Simulation summary

## Pa-3 CuS2(110) on F-43m NdPdBi(110)
r2SCAN+rVV10 results
remark: this method failed a lab check: work of separation
work of separation: 2.03 J/m²

## Pm-3m LaPd3(100) on F-43m CdSe(110), fit 2
r2SCAN+rVV10 results
remark: this method failed a lab check: work of separation
work of separation: 1.60 J/m²

## Cs2O(10-14) on a CaSc2O4(100) substrate
r2SCAN+rVV10 results
work of separation: 0.937 J/m²
shortest distance across: 1.96 Å
interface dipole: -1.60 eV

## ThNiSn(110) on a CuInSe2(110) substrate
r2SCAN+rVV10 results
work of separation: 1.62 J/m²
shortest distance across: 2.44 Å
interface dipole: -1.15 eV

## DyNiSb(100) on an orthorhombic BaTiO3(100) substrate
r2SCAN+rVV10 results
work of separation: 1.65 J/m²
shortest distance across: 1.80 Å
interface dipole: -0.184 eV

## ZnAs(100) on an YNbO4(010) substrate
r2SCAN+rVV10 results
work of separation: 0.554 J/m²
shortest distance across: 2.15 Å
interface dipole: 0.577 eV

## P3121 Se(10-10) on I-42d CuGaS2(101)
r2SCAN+rVV10 results
work of separation: 0.425 J/m²
shortest distance across: 2.36 Å
interface dipole: -0.391 eV

## YSi(001) on a NiSi(011) substrate, fit 4
r2SCAN+rVV10 results
work of separation: 2.38 J/m²
shortest distance across: 2.32 Å
contact potential: -1.56 eV

## Ti3AlN(110) on a Ca2Nb2O7(110) substrate
r2SCAN+rVV10 results
remark: this method failed a lab check: work of separation
work of separation: 2.44 J/m²

## YCrO3(110) on a ZnO(10-10) substrate
r2SCAN+rVV10 results
work of separation: 1.70 J/m²
shortest distance across: 1.93 Å
interface dipole: -0.245 eV

## Ge(100) on an InGaN2(100) [wurtzite (11-20)] substrate
r2SCAN+rVV10 results
work of separation: 2.06 J/m²
shortest distance across: 1.94 Å
interface dipole: 0.748 eV

## P63/mmc WS2(0001) on R-3m B6As(01-12)
r2SCAN+rVV10 results
work of separation: 0.541 J/m²
shortest distance across: 1.92 Å
interface dipole: 0.469 eV